Computed values

* Mg2 Y1 Zn3 (space group P4/mmm, No. 123): PET-MAD-S 1.6 (machine-learned potential) softest optical mode frequency at q = 0 (negative if unstable) 91.47 cm-1
* GaAlBSb3 (space group Imm2): GGA-PBEsol softest optical mode frequency at q = 0 (negative if unstable) 50.09 cm-1
* C5 Zr4 (space group I4/m, No. 87), same cell size and shape as Ti4C5: GGA-PBEsol softest optical mode frequency at q = 0 (negative if unstable) -204.6 cm-1
* Mo2 Nb2 Rh1 Ta1 (space group I4mm, No. 107), pressure: 16 GPa: r²SCAN softest optical mode frequency at q = 0 (negative if unstable) 80.30 cm-1
* Ca3 Pb1 S8 Sr3 (space group R-3m, No. 166): SevenNet-0 (machine-learned potential) softest optical mode frequency at q = 0 (negative if unstable) 57.92 cm-1
* Mg2HgPb (space group Fm-3m): GGA-PBEsol softest optical mode frequency at q = 0 (negative if unstable) 55.33 cm-1
* Al3 Si1 Sr1 (space group I4mm, No. 107): HSE06 softest optical mode frequency at q = 0 (negative if unstable) 117.8 cm-1
* Al1 Ca1 Ga1 S4 (space group P4/nbm, No. 125), same cell size and shape as SrGaAlS4: PET-OMAD-S (machine-learned potential) softest optical mode frequency at q = 0 (negative if unstable) 67.75 cm-1